First-principles data

| formula | case | theory | remark | result |
|---|---|---|---|---|
| hexagonal GaN | Ir on the Ga site, net spin moment: 2 μB for charge 0, 3 μB for charge -1 | HISS | such barriers missed their lab check, and real ones can be far lower | classical electron capture barrier at charge 0 from the configuration coordinate diagram 0.09 eV; activation barrier for capture of an electron at charge 0, Marcus model 0.09 eV; nonradiative hole capture barrier in the Marcus approximation, charge state -1 before capture 1.51 eV |
| 4H-SiC (P63mc) with a substitutional Bi concentration of 1.3×10²¹/cm³ (2.78% of C lattice sites) | periodically repeated neutral dopants, h site coordinated by 4 Si, r2SCAN lattice constants of the pristine host, site symmetry 3m, no SOC | HSE06 on r2SCAN geometries | not checked against measurements; another form is close in energy, and other methods may prefer it; dopant states pin the Fermi level, so the carrier count is an estimate | dopant-induced CB edge shift (host-core reference) -0.221 eV; unfolded spectral weight of the conduction band minimum 88 %; percentage contribution of bismuth to the conduction band minimum (CBM) 4.9 %; difference in conduction band edge energy between spin channels (minority minus majority) 0.084 eV |
| an extra Al atom in amorphous W36Si14N50 | relaxed from the largest voids, mean over sites | PBEsol on r2SCAN geometries | the same calculation in r2SCAN missed its lab check; a learned potential made the glass; the glass settled further at some sites; single hops understate the barrier to diffusion | minimum single-hop barrier 1.21 eV; solution energy at the easiest hop's saddle against bulk Al 0.06 eV |
| the reaction SiCH3* + H* → CH4* + Si* on Si-terminated NbSi2(10-12) | - | RPBE//rev-vdW-DF2 | - | activation energy relative to the separately adsorbed reactants 2.26 eV |
| (101) twin boundary in MnP-type NiSi with interstitial carbon | solute coverage 1.98 atoms/nm² | LAK + Landauer transport | the same calculation in r2SCAN missed its lab check on pure metals' clean boundaries; a lower structure may exist; the solute changed the boundary's structure; may not be converged | added area-specific resistance vs. the undoped boundary -0.14 fΩ m²; specific resistance 1.62 fΩ m²; ⟨R⟩, average electron reflection probability 50.0 %; Landauer conductance divided by cross-sectional area 0.3095 ×10¹⁵ S/m² |
| yttrium-doped wurtzite Al₀.₈₃Sc₀.₁₇N (2.08% of cation sites) | stress-free, Al₃₉Sc₈YN₄₈ SQS supercell, one configuration | GGA-PBEsol | the same calculation in r2SCAN+rVV10 missed its lab check | kt2 (electromechanical coupling) 13.6 % |
| gaseous WBr3 | - | ωB97M-V//PBE0-D3(BJ) | - | E_BS(M_S = 1/2) − E(S = 3/2) 52.6 kJ mol⁻¹ |
| epitaxial Ni strained to the in-plane lattice of Pt(100) | - | rev-vdW-DF2 | the same calculation in r2SCAN+rVV10 missed its lab check on wetting | layer 1 addition energy per atom, relative to the equilibrium bulk metal (negative: wets) 0.05 eV; per-atom energy of added monolayer 2 with the unstrained bulk metal as zero 0.13 eV; per-atom energy of added monolayer 3 with the unstrained bulk metal as zero 0.11 eV; first-monolayer wetting energy per unit area relative to the bulk metal (negative = wetting) 0.11 J m-2; energy per film atom to move the first monolayer from on top of the substrate to just below its top layer -0.32 eV |